r²SCAN run on CaB4O6F2 in P-1 finished: formation energy from the elements = -2.95 eV per atom
r²SCAN run on tetragonal CaPd2Cu in I4/mmm, no. 139 finished: formation energy from the elements = -0.36 eV per atom
r²SCAN run on cubic MgNbPt2 in Fm-3m, no. 225 finished: formation energy from the elements = -0.64 eV per atom
r²SCAN+rVV10 run on cubic La4Ge3 in I-43d, no. 220 finished: formation energy from the elements = -0.98 eV per atom
r²SCAN+U run on tetragonal Ba2ScMoO6 in I4/mmm, no. 139 finished: formation energy from the elements = -3.12 eV per atom
r²SCAN run on triclinic BaLaZnRuO6 in P1, no. 1 finished: formation energy from the elements = -2.36 eV per atom
r²SCAN run on LaGaSe2 in P21/m finished: formation energy from the elements = -1.57 eV per atom
r²SCAN run on triclinic MnSi15(CN2)8N16 in P1, no. 1 finished: formation energy from the elements = -0.71 eV per atom
r²SCAN+U run on monoclinic LaWBO6 in P2_1, no. 4 finished: formation energy from the elements = -2.90 eV per atom
r²SCAN run on Pt2CuZn in P4/mmm finished: formation energy from the elements = -0.41 eV per atom
r²SCAN run on triclinic Sr24FeIr7O48 in P-1, no. 2 finished: formation energy from the elements = -2.31 eV per atom
r²SCAN run on orthorhombic YGe3 in Cmcm, no. 63 finished: formation energy from the elements = -0.47 eV per atom
r²SCAN run on monoclinic SrMg2Ga2N4 in Cm, no. 8 finished: formation energy from the elements = -0.83 eV per atom
r²SCAN run on wolframite-type MgMoO4 finished: formation energy from the elements = -2.50 eV per atom; vs experiment: MgMoO4 (C2/m): formation enthalpy -1400.8 kJ/mol (298 K)
r²SCAN run on tetragonal V2Ru3Be in P4/mmm, no. 123 finished: formation energy from the elements = -0.43 eV per atom
r²SCAN run on monoclinic MgGa2SnN4 in Pc, no. 7 finished: formation energy from the elements = -0.56 eV per atom